Simulation summary

Formula & System & Functional & Remark & Result \\
\hline
oxygen vacancy (V_O) in amorphous indium gallium oxide with In:Ga = 1:2 & mean over 5 sites with 2 In + 1 Ga around the O site & HSE06 hybrid DFT & a learned potential made the glass; not checked against measurements & lowest single-hop migration barrier of the vacancy in charge state +2 0.77 eV \\
F_O in a-InGaZnO$_4$ (cooling rate 3 K/ps) & mean over sites & r2SCAN meta-GGA & a learned potential made the glass; not checked against measurements; a lower hop is often missed; one hop doesn't show how mobile it is & minimum migration barrier for a single F hop in the +1 charge state 1.61 eV \\
H interstitial in an amorphous In-La mixed oxide (In:La = 5:1 by moles of metal) & mean over sites & HISS & a learned potential made the glass; not checked against measurements; a larger cell would probably lower r2SCAN's barrier at some sites & minimum one-step migration barrier of H from a metal cation to a lattice oxygen, giving OH, in the -1 charge state 1.36 eV \\
oxygen interstitial defect in amorphous In-Ga-Zn oxide of metal composition In:Ga:Zn = 5:1:6 & mean over sites & DD-PBE0 & a learned potential made the glass; not checked against measurements; it may sooner change its charge at most sites; a lower hop is often missed & lowest single-hop barrier (charge 0, the O-O bond passes to another pair of O) 1.50 eV \\